DFT results

HSE06 on r2SCAN geometries run on a-InGaO (In:Ga = 1:2), Ga atom (neighbours O at 1.91, 1.97, 2.04, 2.09 and 2.34 Å; H at 1.65 Å; nearest metal Ga at 3.04 Å; 1.65 Å from the defect) at interstitial H (charge -1; as H on metal; nearest metals Ga at 1.7 Å, Ga at 1.9 Å, In at 3.3 Å, Ga at 3.4 Å and Ga at 3.4 Å) (remark: such values missed their lab check; a learned potential made the glass; usually not the lowest form at this charge) finished: C_Q (e²qQ/h) of ⁷¹Ga = -27.6 MHz, EFG tensor asymmetry = 0.44
r2SCAN run on amorphous In-Ga-Zn oxide (In:Ga:Zn = 1:4:1), Ga atom (neighbours O at 1.89, 1.94, 2.04 and 2.06 Å; H at 1.59 Å; nearest metal Ga at 3.06 Å; 1.59 Å from the defect) at an O vacancy holding one H (charge +1; as H on metal; the missing O was bonded to 1 In and 2 Ga; nearest metals Ga at 2.0 Å, In at 2.1 Å, Ga at 2.2 Å, Ga at 3.1 Å and In at 3.6 Å) (remark: such values missed their lab check; a learned potential made the glass) finished: C_Q (e²qQ/h) of ⁷¹Ga = -23.3 MHz, EFG tensor asymmetry = 0.89
HSE06 on r2SCAN geometries run on a-GaZnO (Ga:Zn = 1:2), Ga atom (bonded to 4 O at 1.80 to 1.88 Å) (the 3rd highest in coupling of 3 such), defect-free quenched configuration #4 (remark: such values missed their lab check; a learned potential made the glass) finished: C_Q (e²qQ/h) of ⁷¹Ga = -12.0 MHz
HSE06 on r2SCAN geometries run on a-InGaO (In:Ga = 1:5), Ga atom (bonded to 6 O at 1.86 to 2.15 Å), defect-free quenched configuration #7 (remark: such values missed their lab check; a learned potential made the glass) finished: C_Q (e²qQ/h) of ⁷¹Ga = -26.3 MHz